crystal, space group, case, theory, remark, result
V3WRu2, -, "(010) film, about 13 Å thick ({110} on the underlying cubic axes)", r²SCAN, -, mean density of states in a window of roughly ±0.2 eV centred on EF 0.716 states/eV per atom
Sc6WSb2, P31m, "neutral Sb vacancy, 27-atom cell", GGA-PBEsol, -, theoretical HOMO-LUMO gap 0.000 eV
Hf2ZrN, Pnna, -, HSE06, -, mean density of states in a window of roughly ±0.4 eV centred on EF 0.403 states/eV per atom
Cs2MoF6, P-3m1, "Ba incorporated on the Cs sublattice (Ba_Cs), site fraction 1/6", rVV10, doubtful: the cell's symmetry or starting geometry may have kept it from a lower structure, largest atomic spin magnetic moment 1.940 Bohr magnetons
Mn2Fe3Ni2, C2/m, "(100) surface, 14.8 Å film", GGA-PBEsol, not the ground state; doubtful, mean nearest-neighbour (NN) spacing 2.371 Å; distance between the top and bottom atomic planes of the slab 13.98 Å; shortest interatomic contact 2.322 Å
In4Sb3AsSn4S4, R3m, -, r²SCAN, -, ΔEf -0.27 eV/atom
Sc4BiSe3, I4/mmm, -, SCAN, doubtful: it includes the strain energy of another functional's geometry, ΔEf -1.49 eV/atom
Zr3SiO(100) surface, Cmcm, slab thickness = 3.5 Å, HSE06, -, mean density of states in a window of roughly ±0.2 eV centred on EF 0.342 states/eV per atom